* decomposition of adsorbed Mo(C6H6)2 to adsorbed Mo(C6H6) and adsorbed C6H6 on Mo(110) with 11.4 preadsorbed O atoms per nm², 1.75 nm² cell: rev-vdW-DF2 (remark: this method missed its lab check on clean surfaces' barriers; the layer has a lower arrangement that the search missed; the path may rise further; only an estimate, as no saddle converged) energy of the transition state relative to the gas-phase reactant -1.17 eV
* decomposition of adsorbed RhCl(CO)2 to adsorbed RhCl(CO) and adsorbed CO on Rh(211) with 5.6 preadsorbed Al atoms per nm², 1.07 nm² cell: optB88-vdW//rev-vdW-DF2 (remark: the same calculation in rev-vdW-DF2 missed its lab check on clean surfaces' barriers) energy of the transition state relative to the gas-phase reactant -4.18 eV, energy of the transition state less that on the clean surface, both relative to the gas 0.09 eV
* IrCl(CO)3* → IrCl(CO)2* + CO* on NH-precovered Ir(111) (5.8 NH/nm²), 1.03 nm² cell: optB88-vdW//rev-vdW-DF2 (remark: the same calculation in rev-vdW-DF2 missed its lab check on clean surfaces' barriers; the layer rearranges into a higher form than its reference, and a lower one may exist) energy of the transition state relative to the gas-phase reactant -2.42 eV, energy of the transition state less that on the clean surface, both relative to the gas 0.79 eV
* cleavage of Ta(CH3)3Cl2* into Ta(CH2)(CH3)2Cl2* + H* on a TaSi2(10-12) slab terminated by Si and pre-covered by 3.9 N(CH3)2 per nm², 1.53 nm² cell: RPBE//rev-vdW-DF2 (remark: the surface itself rearranges; the layer rearranges into a higher form than its reference, and a lower one may exist; getting through the layer probably has a higher barrier) energy of the transition state relative to the gas-phase reactant 4.64 eV
* the reaction Ni(iPr-dad)2* → Ni(CH3CH(CH3)NCHCHNC(CH3)CH3)(iPr-dad)* + H* on Ni/Si-terminated NiSi(111) precovered with 0.6 iPr-dad per nm², 1.54 nm² cell, iPr-dad: 1,4-diisopropyl-1,4-diazabutadiene: RPBE//rev-vdW-DF2 (remark: any barrier to entering the layer is left out) energy of the transition state relative to the gas-phase reactant 2.09 eV
* Al(C2H5)3* → Al(C2H5)2* + C2H5* on Br-precovered, Al-terminated Al3Ti(110) (7.1 Br/nm²), 1.4 nm² cell: optB88-vdW//rev-vdW-DF2 (remark: the same calculation in rev-vdW-DF2 missed its lab check on clean surfaces' barriers; the layer has a lower arrangement that the search missed; the surface itself rearranges; the search may have missed a lower arrangement of the layer; may include a further rebuilding of the surface; only an estimate, as no saddle converged) energy of the transition state relative to the gas-phase reactant 0.55 eV
* the reaction Ru(CO)5* → Ru(CO)4* + CO* on Al-terminated RuAl(100) precovered with 6.2 CO per nm², 1.61 nm² cell: RPBE//rev-vdW-DF2 (remark: any barrier to entering the layer is left out; the top lies below the separated reactants or products) energy of the transition state relative to the gas-phase reactant 0.12 eV
* the reaction Ru(C6H6)(chd)* → Ru(cyclo[CH2CHCHCHCHCH])(C6H6)* + H* on Ru(10-15) precovered with 5.9 CO per nm², 1.69 nm² cell, chd: 1,3-cyclohexadiene: RPBE//rev-vdW-DF2 (remark: any barrier to entering the layer is left out) energy of the transition state relative to the gas-phase reactant 0.92 eV